First-principles data

Compound	Space group	System	Theory	Remark	Result
tetragonal Rh1 Sn2	I4/mcm	Ge_Sn defect, substitution level 1/16	PBEsol+DMFT	-	highest long-lived on-site d-electron moment in the paramagnetic (PM) phase 0.054 μ_B; largest instantaneous d-electron local moment 1.161 μ_B
Y3ZnGa2	P4/mmm	(110) surface, 5.0 Å film	PBEsol	doubtful	mean density of states in a window of roughly ±0.2 eV centred on EF 0.994 states/eV per atom
TiCl2I	Cmcm	-	rev-vdW-DF2	doubtful: the cell's symmetry or starting geometry may have kept it from a lower structure	mean density of states in a window of roughly ±0.4 eV centred on EF 1.075 states/eV per atom; spin polarisation near the Fermi level 19.34 %; maximum site-projected spin moment 0.136 μ_B
GeBi2Se4	R-3m	sheet, 1 layer	LDA	-	cleavage energy 0.26 J m-2